Calculated properties

When Ir replacing Ge in Ge₄SSe₃ (P1̄, triclinic) (ordered alloy, Wyckoff position 2i with 1 S and 2 Se neighbors at an average distance of 2.53 Å) is calculated with DD-RSH-CAM, the distance from the Ir atom to its nearest neighbour, Ge (charge -2) is 2.44 Å, the displacement of the Ir atom from the lattice site (charge -2) is 0.87 Å, the distance from the Ir atom to its nearest neighbour, Ge (charge -3) is 2.40 Å and the displacement of the Ir atom from the lattice site (charge -3) is 0.86 Å.